Calculated properties

We ran r²SCAN on ZrCo4B4 (space group P4_2/n) and found that its Zr 4d contribution to N(EF) in states per eV per Zr atom is 0.27, its Co 3d contribution to N(EF) in states per eV per Co atom is 0.30 and its B 2p contribution to N(EF) in states per eV per B atom is 0.093.
When Y5Ga2Ge (space group I4/mcm) is calculated with r²SCAN, the Y 4d contribution to N(EF) in states per eV per Y atom is 1.04, the Ga 4s contribution to N(EF) in states per eV per Ga atom is 0.023, the Ga 4p contribution to N(EF) in states per eV per Ga atom is 0.35, the Ge 4s contribution to N(EF) in states per eV per Ge atom is 0.006 and the Ge 4p contribution to N(EF) in states per eV per Ge atom is 0.077.
We ran r²SCAN on Y3InC (space group Pm-3m) and found that its Y 4d contribution to N(EF) in states per eV per Y atom is 0.096, its In 5s contribution to N(EF) in states per eV per In atom is 0.001, its In 5p contribution to N(EF) in states per eV per In atom is 0.031 and its C 2p contribution to N(EF) in states per eV per C atom is 0.005.
We ran r²SCAN on Sc4IrAg3 (space group R-3m) and found that its Sc 3d contribution to N(EF) in states per eV per Sc atom is 0.89, its Ir 5d contribution to N(EF) in states per eV per Ir atom is 0.22 and its Ag 4d contribution to N(EF) in states per eV per Ag atom is 0.084.
We ran r2SCAN+U on Sr2CuFeO6 (space group P4/mmm) and found that its Sr 4d contribution to N(EF) in states per eV per Sr atom is 0.023, its Cu 3d contribution to N(EF) in states per eV per Cu atom is 0.22, its Fe 3d contribution to N(EF) in states per eV per Fe atom is 0.089 and its O 2p contribution to N(EF) in states per eV per O atom is 0.58.
When MnFe4IrSi2 (space group P-4m2) is calculated with r²SCAN, the Mn 3d contribution to N(EF) in states per eV per Mn atom is 0.76, the Fe 3d contribution to N(EF) in states per eV per Fe atom is 0.43, the Ir 5d contribution to N(EF) in states per eV per Ir atom is 0.43 and the Si 3p contribution to N(EF) in states per eV per Si atom is 0.18.
We ran r²SCAN on MgMn3C (space group P4mm) and found that its Mn 3d contribution to N(EF) in states per eV per Mn atom is 0.46 and its C 2p contribution to N(EF) in states per eV per C atom is 0.056.
We ran r²SCAN on BaRhIrGa2 (space group I-4m2) and found that its Ba 5d contribution to N(EF) in states per eV per Ba atom is 0.23, its Rh 4d contribution to N(EF) in states per eV per Rh atom is 0.15, its Ir 5d contribution to N(EF) in states per eV per Ir atom is 0.20, its Ga 4s contribution to N(EF) in states per eV per Ga atom is 0.040 and its Ga 4p contribution to N(EF) in states per eV per Ga atom is 0.22.
When BaMg2ZnIn (space group I4mm) is calculated with r²SCAN, the Ba 5d contribution to N(EF) in states per eV per Ba atom is 1.04, the Zn 3d contribution to N(EF) in states per eV per Zn atom is 0.006, the In 5s contribution to N(EF) in states per eV per In atom is 0.043 and the In 5p contribution to N(EF) in states per eV per In atom is 0.93.
When CoGe4 (space group I4/mmm) is calculated with r²SCAN, the Co 3d contribution to N(EF) in states per eV per Co atom is 0.75, the Ge 4s contribution to N(EF) in states per eV per Ge atom is 0.072 and the Ge 4p contribution to N(EF) in states per eV per Ge atom is 0.18.
We ran r²SCAN on Ti6Sn2O (space group I4/mmm) and found that its Ti 3d contribution to N(EF) in states per eV per Ti atom is 0.92, its Sn 5s contribution to N(EF) in states per eV per Sn atom is 0.010, its Sn 5p contribution to N(EF) in states per eV per Sn atom is 0.20 and its O 2p contribution to N(EF) in states per eV per O atom is 0.088.
We ran r²SCAN on MgPdAl2 (space group Cmcm) and found that its Pd 4d contribution to N(EF) in states per eV per Pd atom is 0.12 and its Al 3p contribution to N(EF) in states per eV per Al atom is 0.36.
When Ti4RhIr3 (space group I4/mmm) is calculated with r²SCAN, the Ti 3d contribution to N(EF) in states per eV per Ti atom is 1.32, the Rh 4d contribution to N(EF) in states per eV per Rh atom is 0.46 and the Ir 5d contribution to N(EF) in states per eV per Ir atom is 0.39.
When Zr6MoZn (space group I4/mmm) is calculated with r²SCAN, the Zr 4d contribution to N(EF) in states per eV per Zr atom is 0.77, the Mo 4d contribution to N(EF) in states per eV per Mo atom is 0.63 and the Zn 3d contribution to N(EF) in states per eV per Zn atom is 0.008.
When MgPd2Sn (space group P4/mmm) is calculated with r²SCAN, the Pd 4d contribution to N(EF) in states per eV per Pd atom is 0.18, the Sn 5s contribution to N(EF) in states per eV per Sn atom is 0.083 and the Sn 5p contribution to N(EF) in states per eV per Sn atom is 0.43.
When SrIr2GeSi (space group P4/nmm) is calculated with r²SCAN, the Sr 4d contribution to N(EF) in states per eV per Sr atom is 0.39, the Ir 5d contribution to N(EF) in states per eV per Ir atom is 0.43, the Ge 4s contribution to N(EF) in states per eV per Ge atom is 0.054, the Ge 4p contribution to N(EF) in states per eV per Ge atom is 0.49 and the Si 3p contribution to N(EF) in states per eV per Si atom is 0.25.
When Mg3Ag4Zn2In2 (space group P-3m1) is calculated with r²SCAN, the Ag 4d contribution to N(EF) in states per eV per Ag atom is 0.030, the Zn 3d contribution to N(EF) in states per eV per Zn atom is 0.003, the In 5s contribution to N(EF) in states per eV per In atom is 0.066 and the In 5p contribution to N(EF) in states per eV per In atom is 0.36.
We ran r²SCAN on Sc5Ga2Ge (space group I4/mcm) and found that its Sc 3d contribution to N(EF) in states per eV per Sc atom is 0.96, its Ga 4s contribution to N(EF) in states per eV per Ga atom is 0.015, its Ga 4p contribution to N(EF) in states per eV per Ga atom is 0.20, its Ge 4s contribution to N(EF) in states per eV per Ge atom is 0.004 and its Ge 4p contribution to N(EF) in states per eV per Ge atom is 0.052.
When Ti3CuAl3Ge2 (space group P-62m) is calculated with r²SCAN, the Ti 3d contribution to N(EF) in states per eV per Ti atom is 0.88, the Cu 3d contribution to N(EF) in states per eV per Cu atom is 0.026, the Al 3p contribution to N(EF) in states per eV per Al atom is 0.057, the Ge 4s contribution to N(EF) in states per eV per Ge atom is 0.001 and the Ge 4p contribution to N(EF) in states per eV per Ge atom is 0.028.
When CaMg2Au4Ga (space group R-3m) is calculated with r²SCAN, the Ca 3d contribution to N(EF) in states per eV per Ca atom is 0.45, the Au 5d contribution to N(EF) in states per eV per Au atom is 0.062, the Ga 4s contribution to N(EF) in states per eV per Ga atom is 0.094 and the Ga 4p contribution to N(EF) in states per eV per Ga atom is 0.52.
We ran r²SCAN on FeNi6Pd2 (space group C2/m) and found that its Fe 3d contribution to N(EF) in states per eV per Fe atom is 0.35, its Ni 3d contribution to N(EF) in states per eV per Ni atom is 0.84 and its Pd 4d contribution to N(EF) in states per eV per Pd atom is 0.32.
We ran r²SCAN on Ca3MgCu2 (space group C2/m) and found that its Ca 3d contribution to N(EF) in states per eV per Ca atom is 0.61 and its Cu 3d contribution to N(EF) in states per eV per Cu atom is 0.057.
We ran r²SCAN on MgCu5Al7 (space group Imm2) and found that its Cu 3d contribution to N(EF) in states per eV per Cu atom is 0.075 and its Al 3p contribution to N(EF) in states per eV per Al atom is 0.25.
We ran r²SCAN on Ca5Cu2Ag (space group I4/mcm) and found that its Ca 3d contribution to N(EF) in states per eV per Ca atom is 0.48, its Cu 3d contribution to N(EF) in states per eV per Cu atom is 0.049 and its Ag 4d contribution to N(EF) in states per eV per Ag atom is 0.026.
When CaPd2Sb2 (space group I4/mmm) is calculated with r²SCAN, the Ca 3d contribution to N(EF) in states per eV per Ca atom is 0.23, the Pd 4d contribution to N(EF) in states per eV per Pd atom is 0.26, the Sb 5s contribution to N(EF) in states per eV per Sb atom is 0.043 and the Sb 5p contribution to N(EF) in states per eV per Sb atom is 0.37.
We ran r²SCAN on MoPd4Pt4 (space group I4/mmm) and found that its Mo 4d contribution to N(EF) in states per eV per Mo atom is 1.03, its Pd 4d contribution to N(EF) in states per eV per Pd atom is 0.98 and its Pt 5d contribution to N(EF) in states per eV per Pt atom is 0.95.
We ran r²SCAN on MgNiAl2 (space group Pnma) and found that its Ni 3d contribution to N(EF) in states per eV per Ni atom is 0.22 and its Al 3p contribution to N(EF) in states per eV per Al atom is 0.22.
When SrMgAgGe2 (space group I-4m2) is calculated with r²SCAN, the Sr 4d contribution to N(EF) in states per eV per Sr atom is 0.18, the Ag 4d contribution to N(EF) in states per eV per Ag atom is 0.057, the Ge 4s contribution to N(EF) in states per eV per Ge atom is 0.023 and the Ge 4p contribution to N(EF) in states per eV per Ge atom is 0.35.
We ran r²SCAN on Y3MgZn2 (space group P4/mmm) and found that its Y 4d contribution to N(EF) in states per eV per Y atom is 1.25 and its Zn 3d contribution to N(EF) in states per eV per Zn atom is 0.020.
We ran r²SCAN on CaRuZn3 (space group Cmcm) and found that its Ca 3d contribution to N(EF) in states per eV per Ca atom is 0.34, its Ru 4d contribution to N(EF) in states per eV per Ru atom is 0.84 and its Zn 3d contribution to N(EF) in states per eV per Zn atom is 0.011.
When Ti2Pd2Au2InAl (space group P-4m2) is calculated with r²SCAN, the Ti 3d contribution to N(EF) in states per eV per Ti atom is 1.28, the Pd 4d contribution to N(EF) in states per eV per Pd atom is 0.23, the Au 5d contribution to N(EF) in states per eV per Au atom is 0.13, the In 5s contribution to N(EF) in states per eV per In atom is 0.018, the In 5p contribution to N(EF) in states per eV per In atom is 0.23 and the Al 3p contribution to N(EF) in states per eV per Al atom is 0.31.
We ran r²SCAN on Sc2WAl3 (space group P6_3/mmc) and found that its Sc 3d contribution to N(EF) in states per eV per Sc atom is 0.64, its W 5d contribution to N(EF) in states per eV per W atom is 0.71 and its Al 3p contribution to N(EF) in states per eV per Al atom is 0.22.